Calculated properties

Compound & Symmetry & Theory & Result \\
\hline
SrAg$_{8}$Al$_{4}$ & I4/mmm & r²SCAN & DOS at the Fermi level 0.28 per eV per atom \\
Ca$_{2}$PdAg$_{6}$ & C2/m & r²SCAN & unscreened Drude plasma energy 5.49 eV; smallest eigenvalue of the unscreened plasma frequency tensor 5.12 eV; lowest volume plasmon energy E$_{p}$ 7.77 eV; −ε$_{1}$/ε$_{2}$ at 633 nm 1.8; solar absorptivity of the opaque material 25 %; T$_{vis}$ of a 10 nm film 48 % \\
Mg$_{2}$GeS$_{4}$ & I-42m & r²SCAN & V/N 24 Å^3/atom \\
pyrite-type GeN$_{2}$ & - & HSE06 & theoretical band-gap energy 3.9 eV \\